Computed values

DFT-r2SCAN run on ordered CdS0.25Te0.75 (Pmm2) finished: electron effective mass m* = 0.10 m_e